Computed values

r²SCAN gives Sc at the Σ13 (431)[-111] symmetric tilt grain boundary in bcc Mo (substituting for Mo, 3.95 solute atoms per nm²) a shortest scandium-scandium distance of 2.73 Å, a nearest-neighbor Sc-Mo distance (shortest) of 2.84 Å, a net atomic charge of the Sc solute from Bader analysis of 1.35 e and a segregation-induced normal expansion of the grain boundary, relative to the undecorated boundary of 0.09 Å.